Simulation summary

RuTi2Si2 (space group P4/mbm) by DFT (LDA) (remark: doubtful: it includes the strain energy of another functional's geometry) => formation enthalpy -0.82 eV atom⁻¹
Ni2La3N3SbP (space group Cmcm) by PET-OMat-S (machine-learned potential) => maximum zone-centre vibrational frequency of the computational cell 735.9 1/cm, ΔE_mix vs. I4/mmm La3Ni2N3P2 and I4/mmm La3Ni2N3Sb2 10.41 meV per atom